Calculated properties

formula, theory, remark, result
CsCl-type NdZn(111) on top of trigonal BaMg2P2(0001), r²SCAN+rVV10 with HSE06 band edges, this method failed a lab check: a barrier's change between two metals on one substrate; 4f levels left out, Φ_Bn 0.0558 eV; Φ_Bp 1.70 eV
fcc Al(111) on top of tetragonal MgF2(100), r²SCAN+rVV10 with HSE06 band edges, this method failed a lab check: a barrier's change between two metals on one substrate, Φ_Bn 2.13 eV; Φ_Bp 7.50 eV
tetragonal Ti4O5(001) on top of SiO2(001) (I-42d), r²SCAN+rVV10 with HSE06 band edges, this method failed a lab check: a barrier's change between two metals on one substrate, Φ_Bn 2.53 eV; Φ_Bp 5.30 eV
"fcc Pd(100) on top of tetragonal ZnSnP2(110), lattice match 4", r²SCAN+rVV10 with HSE06 band edges, this method failed a lab check: a barrier's change between two metals on one substrate, Φ_Bn 0.959 eV; Φ_Bp 0.758 eV
Er3Si5 contact on AlGaAs2(001), r²SCAN with HSE06 band edges, this method failed a lab check: a barrier's change between two contacts on one III–V crystal; this method failed a lab check: a barrier's change between two nitrides or other such compounds on Si or Ge; 4f levels left out, Φ_Bn 0.407 eV; Φ_Bp 1.33 eV
V3Si contact on GaAs(001), r²SCAN with HSE06 band edges, this method failed a lab check: a barrier's change between two contacts on one III–V crystal; this method failed a lab check: a barrier's change between two nitrides or other such compounds on Si or Ge, Φ_Bn 0.672 eV; Φ_Bp 0.553 eV
"fcc Al(111) on top of triclinic Nb2Se9(010), lattice match 2", r²SCAN+rVV10 with HSE06 band edges, this method failed a lab check: a barrier's change between two metals on one substrate, Φ_Bn 0.972 eV; Φ_Bp 0.517 eV
hexagonal YCu5(11-21) on top of cubic CdTe(110), r²SCAN+rVV10 with HSE06 band edges, this method failed a lab check: a barrier's change between two metals on one substrate, Φ_Bn 0.0929 eV; Φ_Bp 1.20 eV
Fm-3m NbN(100) on P-43m Cu3VSe4(110), r²SCAN+rVV10 with HSE06 band edges, this method failed a lab check: a barrier's change between two metals on one substrate, Φ_Bn 0.573 eV; Φ_Bp 1.12 eV
ML PtSe2/Zn(0001), r²SCAN+rVV10 with HSE06 band edges, "this method failed a lab check: a barrier's change between two contacts, against spectra", Φ_Bn 0.601 eV; Φ_Bp 1.14 eV
Ir(111)/orthorhombic perovskite-structured LaInO3(100) interface, r²SCAN+rVV10 with HSE06 band edges, -, Φ_Bn 1.86 eV
ML ZrSe3/Rh(111), r²SCAN+rVV10 with HSE06 band edges, "the sheet didn't stay whole; this method failed a lab check: a barrier's change between two contacts, against spectra", Φ_Bn 0.220 eV; Φ_Bp 1.00 eV